Compound, Space group, System, Functional, Result
CuPd3O4, Pnnm, temperature: 300, "Boltzmann equation in PET-MAD, on a structure that the potential relaxed and DFT didn't", share of the lattice thermal conductivity that is tunnelling between modes at 300 K by the Boltzmann equation in a learned potential 0.86 %; share of the heat-carrying phonons' scattering that is by four-phonon collisions at 300 K by the Boltzmann equation in a learned potential 6.6 %; free path beyond which half of the heat is carried at 300 K by the Boltzmann equation in a learned potential 109.2 nm; lattice thermal conductivity along a at 300 K by the Boltzmann equation in a learned potential 32.73 W/(m K); lattice thermal conductivity along b at 300 K by the Boltzmann equation in a learned potential 34.72 W/(m K); lattice thermal conductivity along c at 300 K by the Boltzmann equation in a learned potential 39.19 W/(m K)
Zn2Sn2Sb3As, C2, -, r2SCAN+rVV10, shear modulus 29 GPa; Young's modulus 73 GPa
lithium cuprate (Li2CuO2), Immm, temperature: 300, "Boltzmann equation in PET-MAD, on a structure that the potential relaxed and DFT didn't", lattice thermal conductivity in its best direction at 300 K by the Boltzmann equation in a learned potential 20.87 W/(m K); lattice thermal conductivity in its worst direction at 300 K by the Boltzmann equation in a learned potential 12.52 W/(m K); ratio of the best direction's lattice thermal conductivity to the worst's at 300 K by the Boltzmann equation in a learned potential 1.67; mean lattice thermal conductivity with one isotope of each element at 300 K by the Boltzmann equation in a learned potential 15.97 W/(m K); share of the lattice thermal conductivity that is tunnelling between modes at 300 K by the Boltzmann equation in a learned potential 2.00 %; share of the heat-carrying phonons' scattering that is by four-phonon collisions at 300 K by the Boltzmann equation in a learned potential 7.0 %
CaAu5, F-43m, -, r²SCAN, volume 19.7 Å³ per atom